Calculated properties

Tb3Au3Ga8 (Immm, no. 71) by r2SCAN → reflectance (450 nm) 61 %, reflectance (550 nm) 63 %, reflectance (633 nm) 62 %, reflectance (650 nm) 62 %
AlTaO4 (I41/a) by r2SCAN shifted to the HSE06 gap → refractive index at 589 nm (across c) 2.14, refractive index at 589 nm (along c) 2.10
CaSn2S3 (I4/mmm, no. 139) by r2SCAN → gap slope with pressure -61.2 meV/GPa, calculated gap slope with log volume 3.55 eV, calculated least direct gap slope with log volume 4.07 eV, hydrostatic bulk modulus 58.0 GPa
PrCd11 (Pm-3m, no. 221) by r2SCAN → nearest neighbours (Cd–Cd) 2.88 Å, nearest neighbours (Pr–Cd) 3.52 Å
Sr2Pd2Pb (C2/c, no. 15) by r2SCAN → energy of formation -0.7 eV per atom
C11H11N3O2S (P-1, no. 2) by r2SCAN+rVV10 → electrons per atom (filled shells, C 2p) 2.8, band centre from the valence band top (filled shells, C 2p) -4.70 eV, electrons per atom (filled shells, H 1s) 0.7, band centre from the valence band top (filled shells, H 1s) -5.61 eV, electrons per atom (filled shells, O 2p) 4.8, band centre from the valence band top (filled shells, O 2p) -3.25 eV
GaRhTaO6 (P4_2nm, no. 102) by HSE06 → calculated band gap 1.6 eV
Ba2CaPd4In3 (P-4m2, no. 115) by r2SCAN → reflectance (450 nm) 39 %, reflectance (550 nm) 57 %, reflectance (633 nm) 63 %, reflectance (650 nm) 62 %
K2PdF6 (P-3m1, no. 164) by HSE06 → calculated band gap 4.4 eV
Na3Mn2US6 (C2/m, no. 12) by r2SCAN → electrons per atom (filled shells, Mn 3d) 5.3, band centre from the valence band top (filled shells, Mn 3d) -2.57 eV, electrons per atom (filled shells, U 6d) 2.6, electrons per atom (filled shells, U 5f) 2.9, band centre from the valence band top (filled shells, U 5f) -1.06 eV, electrons per atom (filled shells, S 3p) 4.9
WSe6ICl6 (P-1, no. 2) by r2SCAN+U+rVV10 → hole mass (at 19° from the normal to the ab plane) 1.6 m_e, hole mass (at 20° from [110]) 2.4 m_e, hole mass (at 8° from [1−10]) 9.1 m_e
KBr2Cl6 (C2/c) by r2SCAN+rVV10 → volume 29 Å³ per atom